Relaxed structures from a DFT study of Ta on Mg's site in MgZn3Se4 (P-43m)

They can include metastable forms and reference structures, such as a clean host or a free molecule. Learned potentials proposed many of the starting structures, and made any amorphous part.

A periodic cell (Mg11Se48TaZn36, atomic moments summing to 1.9 μB), relaxed in r2SCAN:
96
Lattice="5.7376 11.4751 5.7376 5.7376 5.7376 -11.4751 -5.7376 11.4751 -5.7376" pbc="T T T"
Se 1.376 18.645 -15.782
Zn -0.015 14.382 -14.367
Zn 2.836 17.228 -14.36
Zn 2.866 11.476 -14.339
Se 4.253 18.691 -12.956
Se 1.466 15.751 -12.945
Se 4.267 24.434 -12.936
Zn 2.862 8.615 -11.462
Mg 0.021 11.495 -11.507
Mg 5.732 11.478 -11.469
Zn 2.869 14.354 -11.48
Mg -0.003 17.223 -11.478
Mg 5.737 17.232 -11.472
Zn 2.861 20.087 -11.476
Se 4.26 10.018 -10
Se 1.468 12.955 -10.011
Se -1.469 15.748 -10.007
Se 4.27 15.754 -10.009
Se 1.467 18.687 -10.005
Se 7.222 18.688 -9.989
Se 4.268 21.485 -10.011
Se 7.202 24.428 -10
Zn -2.794 11.539 -8.671
Zn 2.87 5.756 -8.605
Zn 0.001 8.613 -8.602
Zn 5.718 8.612 -8.601
Zn 2.867 11.486 -8.606
Zn 8.596 11.482 -8.593
Zn 0.01 14.357 -8.611
Zn 5.738 14.354 -8.605
Zn 2.871 17.218 -8.611
Zn 8.629 17.229 -8.566
Zn 5.732 20.086 -8.607
Zn 2.869 22.952 -8.611
Se 4.258 7.22 -7.193
Se 1.472 10.014 -7.204
Se 7.204 10.01 -7.204
Se -1.461 12.966 -7.199
Se 4.272 12.952 -7.203
Se 1.48 15.748 -7.212
Se 7.205 15.752 -7.206
Se 4.27 18.683 -7.206
Se 1.467 21.487 -7.21
Se 7.209 21.481 -7.219
Se 4.27 24.438 -7.225
Se 10.052 18.643 -7.107
Zn 2.873 2.878 -5.749
Mg 0.017 5.708 -5.719
Zn -2.791 8.549 -5.678
Zn 2.865 8.615 -5.724
Mg 0.007 11.484 -5.74
Mg 5.749 11.489 -5.733
Zn -2.907 14.329 -5.723
Zn 2.871 14.347 -5.739
Zn 8.623 14.386 -5.723
Mg -0.016 17.187 -5.748
Mg 5.743 17.222 -5.733
Zn 2.867 20.083 -5.747
Se 1.462 7.212 -4.261
Se -1.461 10.026 -4.258
Se 4.272 10.022 -4.262
Se 1.468 12.955 -4.269
Se 7.222 12.966 -4.268
Se -1.498 15.738 -4.26
Se 4.268 15.75 -4.271
Se 10.053 15.841 -4.316
Se 1.47 18.654 -4.298
Se 7.2 18.696 -4.261
Se 4.298 21.489 -4.304
Zn 2.862 5.732 -2.867
Zn 0.006 8.618 -2.861
Zn 5.732 8.605 -2.868
Zn 2.867 11.484 -2.868
Zn 5.738 14.349 -2.872
Zn -0.006 14.351 -2.872
Zn 2.864 17.205 -2.867
Zn -0.047 20.03 -2.935
Se 1.665 21.301 -1.651
Se 1.462 4.271 -1.466
Se -1.466 7.215 -1.471
Se 4.263 7.207 -1.463
Se 1.468 10.022 -1.467
Se 4.27 12.951 -1.469
Se 1.461 15.748 -1.466
Se 7.214 15.741 -1.477
Se 4.297 18.652 -1.466
Ta 0.226 22.733 -0.214
Zn 2.861 8.615 -0.005
Mg 5.742 11.482 -0.004
Zn 2.867 14.349 -0.001
Mg 0.001 17.221 0.001
Se 1.47 7.215 1.469
Se 4.261 10.022 1.467
Se 7.207 12.959 1.465
Se 4.263 15.73 1.492
Zn 5.723 14.32 2.904

A periodic cell (Mg11Se48TaZn36, charge +2, atomic moments summing to 0.7 μB), relaxed in r2SCAN:
96
Lattice="5.7376 11.4751 5.7376 5.7376 5.7376 -11.4751 -5.7376 11.4751 -5.7376" pbc="T T T"
Zn 0.083 14.284 -14.281
Se 1.469 15.752 -12.927
Zn 2.882 14.35 -11.452
Zn -2.834 14.364 -11.487
Mg -0.004 17.212 -11.45
Zn 2.856 20.068 -11.469
Zn 2.814 8.672 -11.393
Se 4.269 10.042 -10.009
Se 1.467 12.944 -10.014
Se -1.47 15.745 -9.995
Se 4.269 15.763 -10.007
Se 1.463 18.681 -10.004
Se 4.272 21.465 -10.013
Zn -2.813 11.563 -8.662
Zn 2.816 5.825 -8.553
Zn -0.009 8.625 -8.574
Zn 5.658 8.677 -8.55
Zn 2.866 11.507 -8.59
Zn 5.717 14.349 -8.619
Zn 0.027 14.36 -8.618
Zn 2.859 17.215 -8.606
Zn 5.725 20.071 -8.597
Zn 2.877 22.936 -8.623
Se 4.27 7.21 -7.19
Se 1.484 10.007 -7.212
Se 7.209 9.998 -7.22
Se -1.448 12.948 -7.209
Se 4.276 12.954 -7.204
Se 1.468 15.75 -7.202
Se 7.189 15.76 -7.205
Se 4.254 18.69 -7.2
Se 1.471 21.49 -7.22
Se 7.215 21.472 -7.202
Se 4.277 24.419 -7.221
Zn 8.549 14.298 -5.815
Zn -2.809 14.417 -5.822
Zn -2.803 8.546 -5.657
Zn 2.861 8.621 -5.715
Ta -5.732 11.472 -5.734
Mg 0.029 11.475 -5.745
Mg 5.743 11.478 -5.744
Zn 2.866 14.345 -5.745
Mg -0.003 17.216 -5.736
Mg 5.707 17.221 -5.736
Zn 2.848 20.089 -5.749
Mg 5.733 22.944 -5.731
Se 1.465 7.205 -4.274
Se -1.447 10.014 -4.272
Se 4.276 10.012 -4.274
Se -4.322 12.945 -4.326
Se 1.474 12.944 -4.278
Se 7.224 12.956 -4.277
Se -1.479 15.736 -4.269
Se 4.257 15.753 -4.269
Se 10.062 15.758 -4.311
Se 1.463 18.693 -4.254
Se 7.181 18.692 -4.264
Se 4.244 21.482 -4.249
Zn 0.086 2.935 -2.927
Zn 2.891 5.77 -2.875
Zn 0.026 8.61 -2.858
Zn 5.734 8.608 -2.875
Zn 2.873 11.477 -2.881
Zn 0.008 14.33 -2.883
Zn 5.729 14.352 -2.892
Zn 2.853 17.198 -2.863
Zn -0.075 20.035 -2.928
Zn -2.836 5.732 -2.839
Zn -2.81 11.404 -2.815
Se 1.47 4.305 -1.472
Se -1.466 7.231 -1.469
Se 4.275 7.218 -1.464
Se 1.471 10.025 -1.472
Se -1.484 12.947 -1.487
Se 4.278 12.953 -1.486
Se 1.464 15.727 -1.467
Se 7.228 15.744 -1.496
Se -1.472 18.662 -1.475
Se 4.256 18.681 -1.463
Se 1.428 21.495 -1.416
Mg 0.002 5.778 -0.001
Zn 2.857 8.611 -0.023
Mg 0.003 11.487 -0.001
Mg 5.741 11.483 -0.033
Zn 2.88 14.333 -0.014
Mg 0 17.19 -0.002
Mg 5.747 17.207 -0.007
Se 4.272 10.022 1.449
Se 7.215 12.954 1.44
Se 1.47 7.231 1.467
Se 1.487 12.952 1.484
Se 4.277 15.734 1.474
Se 1.48 18.65 1.477
Zn 2.846 5.737 2.843
Zn 2.815 11.407 2.812
Se 4.331 12.938 4.326

A periodic cell (Mg5Se24TaZn18, charge +3), relaxed in HSE06:
48
Lattice="-5.7376 -5.7376 5.7376 -5.7376 5.7376 5.7376 -5.7376 0 -11.4751" pbc="T T T"
Se -7.218 1.487 -7.165
Zn -8.502 -2.782 -5.843
Mg -5.748 0.008 -5.681
Zn -8.531 2.81 -5.586
Se -10.075 -4.316 -4.339
Se -7.221 -1.491 -4.263
Se -10.011 1.431 -4.275
Zn -2.973 -0.125 -2.963
Zn -8.592 -0.02 -2.855
Zn -11.571 -2.778 -2.765
Zn -11.319 2.813 -2.795
Zn -5.736 2.837 -2.842
Se -7.214 -4.268 -1.499
Se -9.983 -1.503 -1.477
Se -4.324 -1.454 -1.466
Se -12.896 1.485 -1.485
Se -7.222 1.464 -1.473
Se -10.016 4.302 -1.427
Zn -8.606 -2.917 -0.003
Mg -11.413 -0.002 -0.014
Mg -5.8 -0.002 0.008
Zn -8.604 2.847 -0.003
Se -1.4 -1.383 1.399
Se -7.195 4.303 1.423
Se -9.997 -4.268 1.493
Se -12.886 -1.454 1.459
Se -7.227 -1.504 1.473
Se -9.988 1.463 1.466
Se -4.315 1.484 1.475
Zn -5.638 -2.779 2.758
Zn -8.616 -0.018 2.848
Zn -11.473 2.836 2.834
Zn -5.884 2.818 2.788
Zn -2.948 0.138 2.945
Zn -14.236 -0.129 2.959
Se -4.251 -1.454 4.246
Se -7.136 -4.317 4.332
Se -9.991 -1.487 4.257
Se -7.196 1.433 4.266
Zn -8.677 2.811 5.576
Ta -5.739 -5.713 5.738
Mg -11.463 0.011 5.679
Mg -5.735 -0.014 5.732
Zn -8.709 -2.78 5.835
Se -7.219 -1.451 7.22
Se -9.988 1.488 7.16
Zn -8.521 0.137 8.52
Se -10.077 -1.376 10.074

A periodic cell (Mg5Se24TaZn18, charge +2, net moment 1 μB), relaxed in HSE06:
48
Lattice="-5.7376 -5.7376 5.7376 -5.7376 5.7376 5.7376 -5.7376 0 -11.4751" pbc="T T T"
Zn -8.638 0.091 -8.572
Se -7.196 1.477 -7.187
Zn -8.532 -2.815 -5.813
Mg -5.729 0.009 -5.703
Zn -8.559 2.836 -5.657
Se -10.055 -4.275 -4.344
Se -7.206 -1.479 -4.279
Se -10.001 1.437 -4.283
Zn -2.923 -0.088 -2.931
Zn -8.588 -0.014 -2.866
Zn -5.732 2.849 -2.854
Zn -11.523 -2.819 -2.819
Zn -11.373 2.834 -2.842
Se -7.215 -4.269 -1.505
Se -9.989 -1.488 -1.48
Se -4.299 -1.461 -1.47
Se -12.908 1.476 -1.491
Se -7.207 1.462 -1.474
Se -10.012 4.291 -1.451
Zn -8.6 -2.893 -0.01
Mg -11.434 0 -0.02
Mg -5.767 -0.002 -0.002
Zn -8.6 2.854 -0.01
Se -12.901 -1.461 1.45
Se -7.189 4.29 1.432
Se -9.985 -4.268 1.487
Se -7.208 -1.489 1.462
Se -9.993 1.461 1.453
Se -4.29 1.477 1.466
Zn -5.671 -2.818 2.795
Zn -8.612 -0.015 2.844
Zn -11.468 2.847 2.835
Zn -5.825 2.832 2.819
Zn -14.277 -0.088 2.91
Se -4.243 -1.456 4.237
Se -7.142 -4.275 4.321
Se -9.995 -1.476 4.259
Se -7.196 1.435 4.26
Se -4.32 4.29 4.321
Zn -8.639 2.832 5.633
Ta -5.733 -5.727 5.728
Mg -11.471 0.009 5.688
Mg -5.727 -0.013 5.726
Zn -8.663 -2.817 5.787
Se -7.144 4.29 7.135
Se -7.214 -1.454 7.212
Se -9.997 1.475 7.167
Zn -8.554 0.087 8.546

A periodic cell (Mg5Se24TaZn18, charge +1, net moment 2 μB), relaxed in HSE06:
48
Lattice="-5.7376 -5.7376 5.7376 -5.7376 5.7376 5.7376 -5.7376 0 -11.4751" pbc="T T T"
Se -7.206 1.476 -7.194
Zn -8.573 -2.841 -5.77
Mg -5.738 0.005 -5.723
Zn -8.585 2.855 -5.695
Se -10.017 -4.278 -4.285
Se -7.206 -1.471 -4.273
Se -10.009 1.456 -4.276
Zn -8.6 -0.005 -2.867
Zn -2.898 -0.039 -2.899
Zn -11.427 2.855 -2.851
Zn -5.737 2.858 -2.862
Zn -11.5 -2.842 -2.841
Se -7.207 -4.27 -1.48
Se -10.001 -1.474 -1.472
Se -4.288 -1.46 -1.466
Se -12.926 1.476 -1.476
Se -7.206 1.465 -1.468
Se -10.011 4.283 -1.454
Zn -8.604 -2.881 -0.004
Mg -11.456 0.003 -0.007
Mg -5.755 0.002 0.002
Zn -8.604 2.861 -0.004
Se -7.199 4.283 1.448
Se -10.002 -4.27 1.473
Se -12.922 -1.461 1.46
Se -7.209 -1.475 1.466
Se -1.458 -1.451 1.455
Se -10.003 1.464 1.462
Se -4.284 1.476 1.469
Zn -5.708 -2.841 2.834
Zn -5.782 2.856 2.844
Zn -14.311 -0.039 2.892
Zn -8.609 -0.005 2.861
Zn -2.893 0.042 2.892
Zn -11.472 2.858 2.855
Se -7.193 -4.278 4.278
Se -10.005 -1.47 4.267
Se -4.266 -1.46 4.264
Se -7.2 1.456 4.269
Ta -5.738 -5.732 5.736
Mg -11.472 0.006 5.719
Mg -5.737 0.001 5.735
Zn -8.625 2.854 5.687
Zn -8.637 -2.841 5.762
Se -7.206 -1.46 7.206
Se -10.002 1.477 7.188
Zn -8.579 0.041 8.577
Se -10.016 -1.449 10.016

A periodic cell (Mg5Se24TaZn18, net moment 3 μB), relaxed in HSE06 with forces of up to 0.14 eV/Å left:
48
Lattice="-5.7376 -5.7376 5.7376 -5.7376 5.7376 5.7376 -5.7376 0 -11.4751" pbc="T T T"
Se -7.181 1.45 -7.186
Zn -8.651 -2.884 -5.718
Mg -5.731 -0.013 -5.709
Zn -8.543 2.82 -5.671
Se -10.106 -4.311 -4.311
Se -7.231 -1.472 -4.266
Se -10.03 1.48 -4.255
Zn -11.489 -2.865 -2.867
Zn -5.751 -2.866 -2.869
Zn -8.621 0.004 -2.86
Zn -11.495 2.93 -2.882
Zn -2.861 0.023 -2.83
Se -15.55 -1.63 -1.66
Se -7.227 -4.26 -1.47
Se -10.018 -1.463 -1.459
Se -4.284 -1.46 -1.469
Se -12.936 1.509 -1.464
Se -7.208 1.468 -1.46
Se -10.01 4.287 -1.462
Zn -8.618 -2.861 0.014
Mg -11.478 0.018 -0.009
Mg -5.758 -0.02 0.003
Zn -8.613 2.875 -0.003
Se -1.437 -1.361 1.432
Se -10.011 -4.265 1.491
Se -7.215 -1.473 1.494
Se -12.933 -1.439 1.479
Se -10.015 1.475 1.467
Se -4.29 1.45 1.451
Se -7.221 4.303 1.46
Zn -5.809 2.823 2.808
Zn -11.477 -2.857 2.887
Zn -5.764 -2.884 2.917
Zn -14.379 0.025 2.853
Zn -8.621 0.006 2.881
Zn -2.879 0.018 2.881
Se -10.016 -1.454 4.29
Se -4.274 -1.463 4.273
Se -7.223 1.479 4.291
Se -7.173 -4.31 4.369
Ta -5.53 5.528 5.525
Mg -11.482 0.026 5.736
Mg -5.724 0.016 5.722
Zn -8.612 -2.863 5.756
Zn -8.599 2.927 5.758
Se -7.182 -1.448 7.182
Se -10.023 1.511 7.198
Zn -8.541 0.089 8.534

A periodic cell (Mg5Se24TaZn18, charge -1, net moment 4 μB), relaxed in HSE06:
48
Lattice="-5.7376 -5.7376 5.7376 -5.7376 5.7376 5.7376 -5.7376 0 -11.4751" pbc="T T T"
Se -7.186 1.482 -7.266
Se -9.906 -1.412 -7.196
Mg -5.76 0.004 -5.801
Zn -8.573 2.876 -5.759
Zn -8.559 -2.864 -5.73
Se -9.941 -4.319 -4.307
Se -12.89 -1.492 -4.308
Se -7.164 -1.448 -4.261
Se -9.996 1.474 -4.306
Zn -11.478 2.935 -2.962
Zn -11.401 -2.905 -2.92
Zn -3.038 -0.078 -2.944
Zn -14.285 -0.038 -2.878
Zn -8.598 0.018 -2.884
Se -10 -1.452 -1.491
Se -12.899 1.506 -1.517
Se -7.194 1.479 -1.472
Se -10 4.27 -1.485
Se -7.234 -4.246 -1.434
Se -4.335 -1.482 -1.428
Se -15.713 -1.42 -1.423
Mg -11.465 0.026 -0.038
Zn -8.606 2.868 -0.005
Zn -8.567 -2.768 0.055
Mg -5.814 -0.02 0.058
Se -1.352 -1.329 1.316
Se -10.065 -4.246 1.389
Se -12.907 -1.453 1.444
Se -10.013 1.472 1.461
Se -4.332 1.482 1.495
Se -7.219 4.279 1.482
Se -7.135 -1.526 1.557
Zn -8.568 -0.037 2.811
Zn -2.813 0.004 2.769
Zn -11.457 -2.855 2.867
Zn -14.309 -0.007 2.872
Zn -11.486 2.842 2.889
Zn -5.733 2.907 2.942
Zn -5.316 -3.398 3.417
Se -7.588 -4.144 4.116
Se -10.069 -1.382 4.277
Se -7.218 1.472 4.27
Ta -5.798 -5.395 5.422
Mg -5.721 0.005 5.696
Zn -8.555 2.932 5.747
Zn -8.735 -2.794 5.799
Mg -11.508 0.059 5.783
Se -9.916 1.445 7.179

A periodic cell (Mg5Se24TaZn18, charge -3), relaxed in HSE06 with forces of up to 0.15 eV/Å left:
48
Lattice="-5.7376 -5.7376 5.7376 -5.7376 5.7376 5.7376 -5.7376 0 -11.4751" pbc="T T T"
Zn -8.523 -0.02 -8.652
Se -7.259 1.424 -7.11
Zn -9.356 -3.612 -6.518
Mg -11.382 0.011 -5.663
Mg -5.692 0.039 -5.66
Zn -8.626 2.913 -5.748
Ta -10.945 -5.205 -5.2
Se -12.779 4.381 -4.331
Se -7.14 -1.397 -4.235
Se -9.929 1.481 -4.206
Se -9.615 -3.825 -3.852
Zn -12.275 -3.61 -3.62
Zn -9.342 4.964 -3.588
Zn -11.477 2.876 -2.883
Zn -5.791 -2.74 -2.756
Zn -8.508 -0.051 -2.77
Zn -14.375 -0.031 -2.801
Zn -2.775 0.056 -2.806
Se -12.853 1.416 -1.515
Se -7.162 -4.229 -1.432
Se -10.001 -1.387 -1.422
Se -4.185 -1.394 -1.389
Se -7.116 1.521 -1.393
Se -15.824 -1.345 -1.327
Se -10.035 4.187 -1.335
Zn -8.537 -2.759 -0.089
Mg -11.389 0.057 0.055
Mg -5.669 0.053 0.071
Zn -8.556 2.87 0.078
Se -12.82 -1.523 1.439
Se -9.871 -4.227 1.474
Se -7.193 -1.38 1.5
Se -4.21 1.557 1.495
Se -7.128 4.316 1.501
Se -9.99 1.557 1.584
Zn -11.4 -2.89 2.859
Zn -5.799 -2.841 2.895
Zn -8.575 0.071 2.917
Zn -5.677 2.938 2.956
Se -4.306 -1.365 4.177
Se -10.016 -1.406 4.269
Se -7.137 1.496 4.343
Se -7.071 -4.322 4.38
Zn -8.566 -2.845 5.642
Mg -11.451 0.118 5.753
Zn -8.514 2.947 5.812
Se -7.294 -1.363 7.138
Se -9.967 1.537 7.258

A periodic cell (Mg5Se24TaZn18, charge -2, net moment 3 μB), relaxed in HSE06:
48
Lattice="-5.7376 -5.7376 5.7376 -5.7376 5.7376 5.7376 -5.7376 0 -11.4751" pbc="T T T"
Se -7.186 1.543 -7.212
Zn -9.221 -3.542 -6.273
Mg -11.378 0.021 -5.83
Mg -5.868 -0.036 -5.711
Zn -8.622 2.922 -5.749
Se -12.814 -1.535 -4.392
Se -7.307 -1.53 -4.311
Se -9.994 1.502 -4.282
Se -9.905 -4.338 -4.009
Zn -14.194 -0.072 -2.978
Zn -11.471 2.979 -2.963
Zn -5.845 -2.793 -2.865
Zn -3.069 -0.058 -2.947
Zn -8.54 -0.001 -2.912
Zn -11.398 -2.836 -2.82
Se -12.845 1.458 -1.579
Se -15.7 -1.374 -1.482
Se -7.197 1.495 -1.45
Se -7.192 -4.222 -1.353
Se -4.35 -1.466 -1.423
Se -9.998 -1.375 -1.434
Se -10.043 4.25 -1.385
Mg -11.487 0.064 0.026
Zn -8.622 2.843 0.04
Zn -8.591 -2.742 0.075
Mg -5.808 -0.005 0.078
Se -1.307 -1.267 1.306
Se -10.1 -4.24 1.382
Se -4.296 1.547 1.432
Se -12.945 -1.423 1.491
Se -10.047 1.506 1.528
Se -7.227 4.292 1.481
Se -7.162 -1.493 1.561
Zn -8.562 0.009 2.818
Zn -2.777 0.103 2.754
Zn -11.473 -2.85 2.869
Zn -5.712 2.928 2.913
Zn -14.276 -0.056 3.065
Zn -5.182 -3.535 3.458
Se -7.493 -4.268 4.111
Se -4.149 -1.291 4.145
Se -10.051 -1.385 4.257
Se -7.189 1.507 4.269
Ta -5.6 -5.307 5.528
Zn -8.663 -2.824 5.682
Zn -8.515 2.995 5.728
Mg -11.465 0.046 5.803
Se -9.844 1.446 7.117

A periodic cell (Mg5Se24TaZn18, charge +3), relaxed in DD-RSH-CAM:
48
Lattice="-5.7376 -5.7376 5.7376 -5.7376 5.7376 5.7376 -5.7376 0 -11.4751" pbc="T T T"
Se -7.209 1.476 -7.162
Zn -8.502 -2.785 -5.839
Mg -5.748 0.008 -5.681
Zn -8.532 2.809 -5.591
Se -10.078 -4.324 -4.342
Se -7.214 -1.482 -4.267
Se -10.02 1.426 -4.284
Zn -2.973 -0.12 -2.962
Zn -8.593 -0.016 -2.855
Zn -11.567 -2.781 -2.766
Zn -11.324 2.813 -2.795
Zn -5.738 2.842 -2.844
Se -7.205 -4.271 -1.492
Se -9.988 -1.494 -1.471
Se -4.327 -1.445 -1.455
Se -12.893 1.473 -1.476
Se -7.216 1.462 -1.467
Se -10.025 4.311 -1.424
Zn -8.606 -2.915 -0.003
Mg -11.411 -0.002 -0.013
Mg -5.802 -0.002 0.006
Zn -8.604 2.853 -0.003
Se -12.884 -1.445 1.449
Se -1.395 -1.382 1.395
Se -7.186 4.312 1.419
Se -10.006 -4.272 1.485
Se -7.222 -1.496 1.466
Se -9.993 1.461 1.459
Se -4.318 1.472 1.466
Zn -5.642 -2.781 2.758
Zn -8.615 -0.014 2.848
Zn -11.471 2.84 2.837
Zn -5.879 2.817 2.788
Zn -2.948 0.132 2.945
Zn -14.237 -0.123 2.958
Se -7.132 -4.325 4.336
Se -9.998 -1.477 4.262
Se -4.26 -1.454 4.255
Se -7.186 1.428 4.274
Zn -8.676 2.809 5.581
Ta -5.739 -5.716 5.738
Mg -11.463 0.011 5.679
Mg -5.736 -0.017 5.732
Zn -8.709 -2.783 5.83
Se -7.21 -1.452 7.211
Se -9.997 1.477 7.157
Zn -8.521 0.131 8.521
Se -10.081 -1.375 10.078

A periodic cell (Mg5Se24TaZn18, charge +2, net moment 1 μB), relaxed in DD-RSH-CAM with forces of up to 0.14 eV/Å left:
48
Lattice="-5.7376 -5.7376 5.7376 -5.7376 5.7376 5.7376 -5.7376 0 -11.4751" pbc="T T T"
Zn -8.64 0.087 -8.57
Se -7.188 1.466 -7.184
Se -10.052 4.282 -7.158
Zn -8.527 -2.812 -5.813
Mg -5.729 0.009 -5.702
Zn -8.553 2.831 -5.657
Se -10.048 -4.27 -4.34
Se -7.197 -1.47 -4.281
Se -10.008 1.432 -4.29
Zn -2.925 -0.083 -2.933
Zn -8.588 -0.01 -2.865
Zn -5.734 2.851 -2.856
Zn -11.521 -2.818 -2.814
Zn -11.374 2.83 -2.837
Se -7.206 -4.272 -1.497
Se -9.993 -1.479 -1.473
Se -4.304 -1.453 -1.463
Se -12.905 1.464 -1.483
Se -7.202 1.458 -1.468
Se -10.019 4.3 -1.445
Zn -8.6 -2.893 -0.01
Mg -11.432 -0.001 -0.018
Mg -5.769 -0.002 -0.003
Zn -8.6 2.856 -0.01
Se -12.895 -1.452 1.443
Se -9.999 1.457 1.447
Se -7.182 4.298 1.426
Se -9.994 -4.271 1.479
Se -7.205 -1.481 1.454
Se -4.293 1.465 1.457
Zn -5.673 -2.817 2.79
Zn -8.612 -0.012 2.844
Zn -11.467 2.848 2.837
Zn -5.824 2.828 2.813
Zn -14.276 -0.083 2.912
Se -4.253 -1.455 4.246
Se -7.149 -4.27 4.317
Se -10.004 -1.467 4.262
Se -7.188 1.429 4.267
Zn -8.645 2.827 5.633
Ta -5.733 -5.724 5.728
Mg -11.472 0.009 5.686
Mg -5.728 -0.014 5.727
Zn -8.668 -2.814 5.786
Se -7.15 4.282 7.138
Se -7.204 -1.454 7.203
Se -10.006 1.463 7.163
Zn -8.553 0.084 8.544

A periodic cell (Mg5Se24TaZn18, charge +1, net moment 2 μB), relaxed in DD-RSH-CAM with forces of up to 0.16 eV/Å left:
48
Lattice="-5.7376 -5.7376 5.7376 -5.7376 5.7376 5.7376 -5.7376 0 -11.4751" pbc="T T T"
Se -7.198 1.467 -7.19
Zn -8.568 -2.837 -5.769
Mg -5.737 0.005 -5.722
Zn -8.58 2.849 -5.694
Se -10.008 -4.271 -4.276
Se -7.197 -1.463 -4.276
Se -10.015 1.449 -4.281
Zn -8.599 -0.002 -2.867
Zn -2.903 -0.037 -2.904
Zn -5.738 2.859 -2.862
Zn -11.499 -2.838 -2.836
Zn -11.426 2.85 -2.846
Se -7.198 -4.273 -1.472
Se -10.005 -1.465 -1.464
Se -4.294 -1.453 -1.46
Se -12.922 1.466 -1.467
Se -7.2 1.459 -1.462
Se -10.017 4.29 -1.448
Zn -8.604 -2.88 -0.004
Mg -11.455 0.002 -0.006
Mg -5.756 0.002 0.001
Zn -8.604 2.861 -0.004
Se -7.193 4.289 1.442
Se -10.011 -4.273 1.465
Se -12.916 -1.454 1.454
Se -7.205 -1.467 1.458
Se -1.466 -1.46 1.463
Se -10.008 1.46 1.455
Se -4.288 1.466 1.46
Zn -5.709 -2.838 2.829
Zn -5.782 2.851 2.839
Zn -14.306 -0.038 2.896
Zn -8.61 -0.002 2.86
Zn -2.897 0.042 2.896
Zn -11.471 2.858 2.855
Se -7.201 -4.271 4.269
Se -10.013 -1.461 4.27
Se -4.275 -1.457 4.273
Se -7.194 1.449 4.274
Ta -5.738 -5.73 5.736
Mg -11.473 0.006 5.718
Mg -5.737 0.001 5.735
Zn -8.63 2.849 5.686
Zn -8.641 -2.837 5.761
Se -7.198 -1.458 7.197
Se -10.011 1.467 7.184
Zn -8.575 0.042 8.573
Se -10.009 -1.458 10.008

A periodic cell (Mg5Se24TaZn18, net moment 3 μB), relaxed in DD-RSH-CAM with forces of up to 0.35 eV/Å left:
48
Lattice="-5.7376 -5.7376 5.7376 -5.7376 5.7376 5.7376 -5.7376 0 -11.4751" pbc="T T T"
Se -7.173 1.441 -7.179
Zn -8.648 -2.881 -5.717
Mg -5.73 -0.016 -5.709
Zn -8.537 2.815 -5.669
Se -10.101 -4.303 -4.303
Se -7.223 -1.464 -4.271
Se -10.036 1.475 -4.26
Zn -11.492 -2.861 -2.863
Zn -5.751 -2.867 -2.87
Zn -8.622 0.006 -2.86
Zn -11.496 2.927 -2.879
Zn -2.865 0.026 -2.833
Se -15.535 -1.646 -1.676
Se -7.219 -4.265 -1.463
Se -10.024 -1.457 -1.452
Se -4.29 -1.456 -1.465
Se -12.931 1.501 -1.455
Se -7.203 1.461 -1.454
Se -10.013 4.291 -1.455
Zn -8.619 -2.862 0.014
Mg -11.478 0.018 -0.008
Mg -5.759 -0.022 0.001
Zn -8.612 2.874 -0.002
Se -1.444 -1.364 1.439
Se -4.297 1.441 1.442
Se -10.019 -4.27 1.483
Se -7.211 -1.466 1.486
Se -12.927 -1.432 1.474
Se -10.02 1.468 1.461
Se -7.216 4.31 1.454
Zn -5.81 2.818 2.803
Zn -11.478 -2.857 2.887
Zn -5.766 -2.88 2.914
Zn -14.376 0.027 2.857
Zn -8.621 0.008 2.881
Zn -2.883 0.023 2.884
Se -4.28 -1.457 4.278
Se -10.023 -1.448 4.295
Se -7.218 1.474 4.297
Se -7.18 -4.303 4.365
Ta -5.531 5.529 5.526
Mg -11.483 0.025 5.736
Mg -5.722 0.017 5.721
Zn -8.616 -2.859 5.759
Zn -8.602 2.924 5.758
Se -7.173 -1.442 7.173
Se -10.032 1.503 7.193
Zn -8.536 0.091 8.529

A periodic cell (Mg5Se24TaZn18, charge -1, net moment 4 μB), relaxed in DD-RSH-CAM with forces of up to 0.26 eV/Å left:
48
Lattice="-5.7376 -5.7376 5.7376 -5.7376 5.7376 5.7376 -5.7376 0 -11.4751" pbc="T T T"
Se -7.182 1.474 -7.262
Se -9.918 -1.4 -7.195
Mg -5.76 0.004 -5.801
Zn -8.568 2.869 -5.755
Zn -8.562 -2.86 -5.734
Se -9.929 -4.317 -4.295
Se -12.882 -1.486 -4.314
Se -7.158 -1.443 -4.268
Se -10.002 1.464 -4.31
Zn -3.044 -0.076 -2.951
Zn -11.476 2.933 -2.962
Zn -11.4 -2.903 -2.916
Zn -14.287 -0.033 -2.882
Zn -8.597 0.018 -2.883
Se -10.002 -1.447 -1.48
Se -12.894 1.502 -1.513
Se -7.186 1.47 -1.465
Se -10.005 4.272 -1.475
Se -7.23 -4.25 -1.425
Se -4.344 -1.475 -1.423
Se -15.703 -1.432 -1.427
Mg -11.464 0.028 -0.038
Zn -8.604 2.865 -0.003
Zn -8.561 -2.766 0.062
Mg -5.815 -0.025 0.062
Se -1.355 -1.333 1.32
Se -10.072 -4.25 1.378
Se -12.896 -1.449 1.44
Se -10.015 1.463 1.458
Se -4.341 1.477 1.486
Se -7.212 4.284 1.476
Se -7.111 -1.535 1.566
Zn -8.562 -0.042 2.811
Zn -2.819 0.008 2.766
Zn -11.455 -2.857 2.869
Zn -14.303 -0.012 2.88
Zn -11.486 2.84 2.889
Zn -5.735 2.905 2.941
Zn -5.331 -3.382 3.4
Se -7.601 -4.131 4.103
Se -10.077 -1.371 4.279
Se -7.217 1.465 4.275
Ta -5.796 -5.395 5.423
Mg -5.723 0.007 5.695
Zn -8.559 2.933 5.745
Zn -8.741 -2.786 5.798
Mg -11.51 0.059 5.782
Se -9.928 1.443 7.167
